First-principles data

HSEsol run on Sr2NiGe [R3m], (11-20) surface, 4.2 Å film (remark: doubtful: it includes the strain energy of another functional's geometry) finished: surface energy = 0.71 J/m2
SCAN+rVV10 run on ordered InP0.75Sb0.25 (11-20) [R3m, No. 160], 6.4 Å film (remark: doubtful: it includes the strain energy of another functional's geometry) finished: surface energy = 0.70 J/m2
r²SCAN run on ordered Sn0.25Ge0.75S0.5Se0.5 (11-20) [R3m, No. 160], 9.8 Å film (remark: doubtful: it includes the strain energy of another functional's geometry) finished: surface energy = 0.22 J/m2
LDA run on Zr2S3 (010) [C2/m, No. 12], 16.1 Å film (remark: doubtful: it includes the strain energy of another functional's geometry) finished: surface energy = 0.89 J/m2